Calculated properties

According to WC, Cu2YLa (space group Fm-3m) has an electronic density of states near the Fermi level (within about 0.2 eV) of 0.823 states/eV per atom.